{"compound": "SiHCl3/α-cristobalite SiO2(101) with 4.9 F nm⁻²", "system": "adsorbed without dissociation, 0.61/nm²", "method": "r²SCAN+rVV10", "min. nonbonded d(Cl···F), Cl in adsorbate, F in surface [angstrom]": 3.16, "largest Si-Cl bond length change, adsorbed minus free molecule [angstrom]": 0.009, "largest Si-H bond length change, adsorbed minus free molecule [angstrom]": -0.001}